Simulation summary

Compound	Symmetry	System	Method	a-axis lattice thermal conductivity of a single 100 nm grain [W/mK]	Lattice contribution to the thermal conductivity along b within one grain of size 100 nm [W/mK]	c-axis lattice thermal conductivity of a single 100 nm grain [W/mK]
PrEr3S6	No. 11	at 600 kelvin	r2SCAN	1.1	1.9	1.4